Calculated properties

Crystal & Symmetry & Method & Result \\
\hline
AuCr2Te4 & Fd-3m & r2SCAN+rVV10 & nearest-neighbour bond length d(Au–Te) 2.68 Å; nearest-neighbour bond length d(Cr–Te) 2.72 Å \\
TaZnAl & Amm2 & r²SCAN & nearest-neighbour Zn–Zn distance 2.40 Å; nearest-neighbour bond length d(Zn–Al) 2.43 Å; nearest-neighbour bond length d(Ta–Al) 2.90 Å \\
NiRhSi & P4/nmm & r²SCAN & nearest-neighbour bond length d(Ni–Si) 2.31 Å; nearest-neighbour bond length d(Rh–Si) 2.35 Å \\
CaTi2Ga4 & I4/mmm & r²SCAN & nearest-neighbour Ga–Ga distance 2.67 Å; nearest-neighbour Ti–Ti distance 2.74 Å; nearest-neighbour bond length d(Ca–Ga) 2.90 Å \\
Rh5SnGe & P4/mmm & r²SCAN & nearest-neighbour bond length d(Rh–Ge) 2.48 Å; nearest-neighbour Rh–Rh distance 2.73 Å; nearest-neighbour bond length d(Rh–Sn) 2.73 Å \\
ZrTi2Al & Amm2 & r²SCAN & nearest-neighbour Ti–Ti distance 2.82 Å; nearest-neighbour bond length d(Ti–Al) 2.89 Å; nearest-neighbour bond length d(Zr–Ti) 2.90 Å \\
ScMg2Al & Pmmm & r²SCAN & nearest-neighbour Mg–Mg distance 2.99 Å; nearest-neighbour bond length d(Sc–Al) 2.99 Å \\
NiPdAg & P4/nmm & r²SCAN & nearest-neighbour Ni–Ni distance 2.39 Å; nearest-neighbour bond length d(Ni–Pd) 2.59 Å; nearest-neighbour Ag–Ag distance 2.80 Å \\
C11H12O3 & C2 & r2SCAN+rVV10 & nearest-neighbour bond length d(C–H) 1.08 Å; nearest-neighbour bond length d(C–O) 1.22 Å; nearest-neighbour C–C distance 1.39 Å \\
BaSbAsO6 & P312 & r²SCAN & nearest-neighbour bond length d(As–O) 1.85 Å; nearest-neighbour bond length d(Sb–O) 1.99 Å; nearest-neighbour bond length d(Ba–O) 2.70 Å \\
LiFeP2O7 & C2 & r2SCAN+U & nearest-neighbour bond length d(P–O) 1.51 Å; nearest-neighbour bond length d(Fe–O) 1.96 Å; nearest-neighbour bond length d(Li–O) 2.08 Å \\
RaThBi2 & R-3m & r2SCAN+rVV10 & nearest-neighbour bond length d(Th–Bi) 3.27 Å; nearest-neighbour bond length d(Ra–Bi) 3.64 Å \\
C22H18O8Zn & C2 & r2SCAN+rVV10 & nearest-neighbour bond length d(H–O) 0.98 Å; nearest-neighbour bond length d(H–C) 1.08 Å; nearest-neighbour bond length d(C–O) 1.25 Å; nearest-neighbour C–C distance 1.37 Å; nearest-neighbour bond length d(Zn–O) 1.98 Å \\
Mn2Ge & P-62m & r²SCAN & nearest-neighbour bond length d(Mn–Ge) 2.42 Å \\
Rb3Y2TiTe6 & C2/m & r2SCAN+rVV10 & nearest-neighbour bond length d(Ti–Te) 2.90 Å; nearest-neighbour bond length d(Y–Te) 3.08 Å; nearest-neighbour bond length d(Rb–Te) 3.56 Å \\
Pr2US5 & Pnma & r²SCAN & nearest-neighbour bond length d(U–S) 2.67 Å; nearest-neighbour bond length d(Pr–S) 2.94 Å \\
La2Ge2Si & C2/m & r²SCAN & nearest-neighbour bond length d(Ge–Si) 2.41 Å; nearest-neighbour bond length d(La–Ge) 3.08 Å \\
RbCuPtSe3 & P21/m & r2SCAN+rVV10 & nearest-neighbour bond length d(Cu–Se) 2.45 Å; nearest-neighbour bond length d(Pt–Se) 2.50 Å; nearest-neighbour bond length d(Rb–Se) 3.41 Å \\
GaAl11 & P6/mmm & r²SCAN & nearest-neighbour Al–Al distance 2.60 Å; nearest-neighbour Ga–Ga distance 2.83 Å \\
Mg4PdPt2 & R-3m & r²SCAN & nearest-neighbour bond length d(Mg–Pt) 2.66 Å; nearest-neighbour bond length d(Mg–Pd) 2.75 Å \\
C12H10O4PbS2 & C2/c & r2SCAN+rVV10 & nearest-neighbour bond length d(H–C) 1.08 Å; nearest-neighbour bond length d(C–O) 1.29 Å; nearest-neighbour C–C distance 1.35 Å; nearest-neighbour bond length d(C–S) 1.70 Å; nearest-neighbour bond length d(Pb–O) 2.39 Å \\
CoRh2Al4 & P4/mmm & r²SCAN & nearest-neighbour bond length d(Rh–Al) 2.52 Å; nearest-neighbour bond length d(Co–Al) 2.53 Å \\
Ba2Cu2AlF11 & P32 & r2SCAN+U & nearest-neighbour bond length d(Al–F) 1.77 Å; nearest-neighbour bond length d(Cu–F) 1.88 Å; nearest-neighbour bond length d(Ba–F) 2.67 Å \\
NaAg2PSe4 & I-42m & r2SCAN+rVV10 & nearest-neighbour bond length d(P–Se) 2.22 Å; nearest-neighbour bond length d(Ag–Se) 2.63 Å; nearest-neighbour bond length d(Na–Se) 3.18 Å \\
Nd3Os2O10 & C2/m & r²SCAN & nearest-neighbour bond length d(Os–O) 1.90 Å; nearest-neighbour bond length d(Nd–O) 2.38 Å \\
OsBr4 & Pbca & r2SCAN+rVV10 & nearest-neighbour bond length d(Os–Br) 2.38 Å \\
CrP4O12 & C2/c & r2SCAN+U & nearest-neighbour bond length d(P–O) 1.46 Å; nearest-neighbour bond length d(Cr–O) 1.89 Å \\
MgIr & Cmmm & r²SCAN & nearest-neighbour Ir–Ir distance 2.61 Å; nearest-neighbour bond length d(Mg–Ir) 2.62 Å \\
Zr8Ni3Au & C222 & r²SCAN & nearest-neighbour bond length d(Ni–Au) 2.63 Å; nearest-neighbour Ni–Ni distance 2.63 Å; nearest-neighbour bond length d(Zr–Ni) 2.70 Å \\
Ca6As3O2 & I4/mmm & r²SCAN & nearest-neighbour bond length d(Ca–O) 2.25 Å; nearest-neighbour bond length d(Ca–As) 3.00 Å \\
Sr2PbNiO5 & Cmc21 & r2SCAN+U & nearest-neighbour bond length d(Ni–O) 1.90 Å; nearest-neighbour bond length d(Pb–O) 2.15 Å; nearest-neighbour bond length d(Sr–O) 2.46 Å \\
IrBrCl2 & Cm & r2SCAN+rVV10 & nearest-neighbour bond length d(Ir–Cl) 2.35 Å; nearest-neighbour bond length d(Ir–Br) 2.47 Å \\